Calculated properties

CaW2B6 in Immm, neutral N interstitial, 27-atom cell, from the pure elements / PBEsol / formation energy 0.95 eV